- Ca2Ir2GeSi (#99), H_i (q = 0), 24-atom cell, from the pure elements: HSE06 (remark: doubtful: it includes the strain energy of another functional's geometry) formation energy -0.43 eV
- LaTaN2O (#42): r2SCAN lattice constant a 7.899 Å, lattice constant b 8.223 Å, lattice constant c 8.145 Å
- SnGe2 (#25), F_i (q = 0), 24-atom cell, Sn-rich: HSE06 (remark: doubtful: it includes the strain energy of another functional's geometry) formation energy -1.92 eV
- Fe4Pd3Ni (#139): r2SCAN volume 13.1 Å³/atom